{"formula": "NiPd3 intermetallic", "sg": "P4/nmm, no. 129", "case": "(102) facet", "xc": "r²SCAN", "work function [eV]": 4.82}
{"formula": "CaAu8Al4 intermetallic", "sg": "I4/mmm, no. 139", "case": "(100) facet", "xc": "r²SCAN", "work function [eV]": 4.22}
{"formula": "YZrRe2Os2 intermetallic", "sg": "Cmc21, no. 36", "case": "(100) facet", "xc": "r²SCAN", "work function [eV]": 4.02}
{"formula": "scandium tantalum nitride (ScTa2N)", "sg": "I4/mmm, no. 139", "case": "(110) facet", "xc": "r²SCAN", "work function [eV]": 4.02}
{"formula": "barium palladium silicide (Ba2Pd6Si)", "sg": "R-3m, no. 166", "case": "(0001) facet", "xc": "r²SCAN", "work function [eV]": 2.58}
{"formula": "lithium titanium oxide (LiTi5O4)", "sg": "P63/mmc, no. 194", "case": "(0001) facet", "xc": "r²SCAN+rVV10", "work function [eV]": 1.44}
{"formula": "lithium chromium nitride (LiCr4N5)", "sg": "R-3m, no. 166", "case": "(0001) facet", "xc": "r²SCAN", "work function [eV]": 2.01}
{"formula": "(101) tetragonal tungsten bronze Ba3Ta5O15 surface", "xc": "r²SCAN", "work function [eV]": 2.39}
{"formula": "Sc3V6C8", "sg": "R-3", "case": "(2-1-16) surface", "xc": "r²SCAN", "work function [eV]": 3.80}
{"formula": "(100) pyrite-type PdSb2 surface", "xc": "r²SCAN", "work function [eV]": 4.57}
{"formula": "terbium silver antimonide (Tb5Ag2Sb)", "sg": "I4/mcm, no. 140", "case": "(114) facet", "xc": "r²SCAN+rVV10", "work function [eV]": 3.29}
{"formula": "(001) Hf3Ge2As4 surface", "sg": "Pnma, no. 62", "xc": "r²SCAN+rVV10", "work function [eV]": 4.55}
{"formula": "(0001) Li2Ta2Mo3Si2N10 surface", "sg": "R3m, no. 160", "xc": "GGA-PBEsol", "work function [eV]": 5.77}
{"formula": "vanadium telluride (VTe3)", "sg": "Cmcm, no. 63", "case": "(041) facet", "xc": "r²SCAN+rVV10", "work function [eV]": 4.91}
{"formula": "Nb3Ru", "sg": "P4/mmm", "case": "(221) surface", "xc": "r²SCAN", "work function [eV]": 4.37}
{"formula": "niobium nitride (Nb2N3)", "sg": "P-4m2, no. 115", "case": "(100) facet", "xc": "r²SCAN", "work function [eV]": 3.45}
{"formula": "Mn3Ir intermetallic", "sg": "P63/mmc, no. 194", "case": "(10-10) facet", "xc": "r²SCAN", "work function [eV]": 4.27}
{"formula": "(10-1) Sc2Zr3CoNi4Sn5 surface", "sg": "C2, no. 5", "xc": "r²SCAN", "work function [eV]": 3.83}
{"formula": "Ba2Sc8Ir5Cu3 intermetallic", "sg": "I4/mmm, no. 139", "case": "(001) facet", "xc": "r²SCAN", "work function [eV]": 2.29}
{"formula": "Pt4Al intermetallic", "sg": "I4/m, no. 87", "case": "(101) facet", "xc": "r²SCAN", "work function [eV]": 5.00}
{"formula": "(0001) B82 Ni2In surface", "case": "spin polarization neglected", "xc": "r²SCAN", "work function [eV]": 4.25}
{"formula": "platinum copper germanide (Pt14CuGe)", "sg": "P-1, no. 2", "case": "(201) facet", "xc": "r²SCAN", "work function [eV]": 5.58}
{"formula": "(10-10) Mn3Fe3BP2 surface", "sg": "P-62m, no. 189", "xc": "r²SCAN", "work function [eV]": 4.36}
{"formula": "barium iridium phosphide (BaIr2P2)", "sg": "I4/mmm, no. 139", "case": "(001) facet", "xc": "r²SCAN+rVV10", "work function [eV]": 1.87}
{"formula": "palladium boride (Pd16B3)", "sg": "C2/c, no. 15", "case": "(20-1) facet", "xc": "r²SCAN", "work function [eV]": 4.63}
{"formula": "MgCuGa2", "sg": "Cmcm", "case": "(131) surface", "xc": "r²SCAN", "work function [eV]": 4.16}
{"formula": "tantalum rhenium carbide (Ta4Re4C)", "sg": "P4/mmm, no. 123", "case": "(103) facet", "xc": "r²SCAN", "work function [eV]": 4.46}
{"formula": "Rh3Sn intermetallic", "sg": "Pm-3m, no. 221", "case": "(211) facet", "xc": "r²SCAN", "work function [eV]": 4.54}
{"formula": "(11-20) Sc2HfWReOs3 surface", "sg": "R3m, no. 160", "xc": "r²SCAN", "work function [eV]": 4.42}
{"formula": "Hf5Si3", "sg": "P63/mcm", "case": "(10-12) surface", "xc": "r²SCAN", "work function [eV]": 3.96}
{"formula": "Nb2S", "sg": "P63/mmc", "case": "(0001) surface", "xc": "r²SCAN+D4", "work function [eV]": 5.18}
{"formula": "(010) β-WB surface", "sg": "Cmcm, no. 63", "xc": "GGA-PBEsol", "work function [eV]": 4.71}